DFT results

crystal; functional; remark; rate per path of hopping in the easiest direction (25 °C) [s⁻¹]; rate per path of hopping in the easiest direction (100 °C) [s⁻¹]; rate per path of hopping in the easiest direction (250 °C) [s⁻¹]; rate per path of hopping in the easiest direction (400 °C) [s⁻¹]
single Ru adatom atop a coherently strained Al monolayer on Ru(0001); transition-state theory on PBEsol with r2SCAN+rVV10's prefactor; "not checked against measurements; the added element's arrangement is assumed"; 3.9e+06; 5.9e+07; 1.3e+09; 7.4e+09
a single Cu adatom on Ta(110) with Ag in a quarter of its top layer; transition-state theory on RPBE with r2SCAN+rVV10's prefactor; "not checked against measurements; the added element's arrangement is assumed"; 140; 15000; 3.1e+06; 6e+07
single tungsten atom on the (100) face of copper; transition-state theory on RPBE with r2SCAN+rVV10's prefactor; "the same calculation in r2SCAN+rVV10 missed its lab check on barriers; functionals disagree on its spin"; 16; 2800; 1e+06; 2.7e+07